Hf$_2$Ir$_2$Co$_2$GaAl (No. 115) by DFT (PBEsol) => lattice parameter a 4.339 Å, c 6.148 Å, density 13.71 g/cm³, avg. NN distance r$_{NN}$ 2.654 Å, d$_{min}$(Ir–first shell) 2.648 Å, maximum first-shell bond length around iridium 2.669 Å
intermetallic La$_3$Au$_3$Bi$_4$ (No. 220), external pressure of 2 GPa by hybrid DFT (HSE06) => lattice parameter a 10.27 Å, density 11.32 g/cm³, avg. NN distance r$_{NN}$ 2.966 Å, d$_{min}$(Au–first shell) 2.890 Å, maximum first-shell bond length around gold 3.143 Å, change in cell volume -2.575 %
manganese boride MnB$_4$ (No. 58) by DFT (r2SCAN) => lattice parameter a 4.595 Å, b 5.333 Å, c 2.936 Å, density 4.532 g/cm³, avg. NN distance r$_{NN}$ 1.768 Å, d$_{min}$(B–first shell) 1.709 Å [experiment: MnB4 (monoclinic): density = 4.45 g/cm³ (theoretical density from lattice)]
CePtPO (No. 129), external pressure of 8 GPa by DFT (r2SCAN) => lattice parameter a 3.877 Å, c 8.113 Å, density 10.41 g/cm³, avg. NN distance r$_{NN}$ 2.374 Å, d$_{min}$(P–first shell) 2.439 Å, maximum first-shell bond length around phosphorus 2.439 Å